When tetragonal ZrCu<sub>3</sub>S<sub>4</sub> [I-42m, #121] is calculated with r2SCAN, the E<sub>form</sub> is -0.80 eV atom⁻¹.